DFT results

We ran r2SCAN on cubic Ag$_4$Ir$_6$O$_{19}$ (I23, #197) (remark: the magnetic order is undecided) and found that its net magnetic moment μ is 0.0 μ_B/atom. When tetragonal Ta$_3$W$_2$Sb(001) surface (P4/nmm, #129) is calculated with r2SCAN+rVV10, the WF is 4.8 eV. When the (110) surface of rutile SnO2 (P42/mnm) is calculated with r2SCAN, the ionization energy is 7.7 eV. Measurements on SnO2 (P42/mnm) find an ionisation energy of 7.9 eV. We ran r2SCAN+rVV10 on orthorhombic KCdBrCl$_2$ (Pnma, #62) (non-spin-polarized) and found that its theoretical density is 3.68 g/cc and its cohesive energy per atom is 2.92 eV/atom.